Computed values

Within r2SCAN + Landauer transport, N at the Σ9 (221)[11̄0] symmetric tilt grain boundary in fcc Cu (interstitial, 5.21 solute atoms per nm²) (remark: this method missed its lab check on pure metals' clean boundaries) is found to have an increase in resistance-area product over the clean boundary of 0.542 fΩ m², a Sharvin-corrected specific resistance of 0.791 fΩ m², an average electron reflection coefficient of 47.4 % and a Landauer G/A of 0.5996 ×10¹⁵ S/m².
Within r2SCAN + Landauer transport, the bcc Mo Σ7(321)[1̄11] symmetric tilt GB with F solute (interstitial, 2.69 solute atoms per nm²) (remark: this method missed its lab check on pure metals' clean boundaries; may not be converged) is found to have an increase in resistance-area product over the clean boundary of 0.236 fΩ m², a Sharvin-corrected specific resistance of 1.00 fΩ m², an average electron reflection coefficient of 54.4 % and a Landauer G/A of 0.5424 ×10¹⁵ S/m².
Within LAK + Landauer transport, Ta at the (11-23)[1-100] symmetric tilt grain boundary in hcp Ru (substituting for Ru, 1.21 solute atoms per nm²) (remark: the same calculation in r2SCAN missed its lab check on pure metals' clean boundaries; may not be converged) is found to have an increase in resistance-area product over the clean boundary of 0.004 fΩ m², a Sharvin-corrected specific resistance of 0.661 fΩ m², an average electron reflection coefficient of 53.6 % and a Landauer G/A of 0.8113 ×10¹⁵ S/m².
Within LAK + Landauer transport, a symmetric Σ5 [001] tilt grain boundary on the (210) plane of CsCl-type NiAl containing Ni in place of Al (1.36 solute atoms per nm²) (remark: the same calculation in r2SCAN missed its lab check on pure metals' clean boundaries; may not be converged) is found to have an increase in resistance-area product over the clean boundary of 0.055 fΩ m², a Sharvin-corrected specific resistance of 0.906 fΩ m², an average electron reflection coefficient of 47.9 % and a Landauer G/A of 0.5285 ×10¹⁵ S/m².
Within PBEsol + Landauer transport, the fcc Ir Σ7(321)[1̄11] symmetric tilt GB with Cl solute (substituting for Ir, 3.62 solute atoms per nm²) (remark: the same calculation in r2SCAN missed its lab check on pure metals' clean boundaries; the solute changed the boundary's structure; may not be converged) is found to have an increase in resistance-area product over the clean boundary of 0.004 fΩ m², a Sharvin-corrected specific resistance of 0.728 fΩ m², an average electron reflection coefficient of 59.5 % and a Landauer G/A of 0.8176 ×10¹⁵ S/m².
Within PBEsol + Landauer transport, C at the Σ5 (310)[001] symmetric tilt grain boundary in fcc Rh (interstitial, 1.09 solute atoms per nm²) (remark: the same calculation in r2SCAN missed its lab check on pure metals' clean boundaries; may not be converged) is found to have an increase in resistance-area product over the clean boundary of -0.002 fΩ m², a Sharvin-corrected specific resistance of 0.542 fΩ m², an average electron reflection coefficient of 56.0 % and a Landauer G/A of 1.034 ×10¹⁵ S/m².
Within LAK + Landauer transport, magnesium on the Al sublattice at the Σ3 (112)[11̄0] symmetric tilt grain boundary in RuAl with the CsCl structure (2.29 solute atoms per nm²) (remark: the same calculation in r2SCAN missed its lab check on pure metals' clean boundaries; may not be converged) is found to have an increase in resistance-area product over the clean boundary of 0.049 fΩ m², a Sharvin-corrected specific resistance of 0.746 fΩ m², an average electron reflection coefficient of 50.4 % and a Landauer G/A of 0.6764 ×10¹⁵ S/m².